When wurtzite ZnO with Mn on 4.17% of the cation sites (stress-free, one quasi-random Zn46Mn2O48 cell) is calculated with r²SCAN+rVV10, the effective coordination number of zinc is 4.0, the average bond length lav of Zn is 1.967 Å, the effective coordination number of manganese is 4.0, the average bond length lav of Mn is 2.029 Å, the effective coordination number of oxygen is 4.0 and the average bond length lav of O is 1.969 Å.
We ran r²SCAN+rVV10 on Li/B co-doped rocksalt ZnO with 4.17% Li and 4.17% B on the cation sites (zero external stress, random alloy modelled by one Zn₄₄Li₂B₂O₄₈ SQS) and found that its effective coordination number of zinc is 5.7, its average bond length lav of Zn is 2.114 Å, its effective coordination number of boron is 3.0, its average bond length lav of B is 1.396 Å, its effective coordination number of lithium is 5.6 and its average bond length lav of Li is 2.143 Å.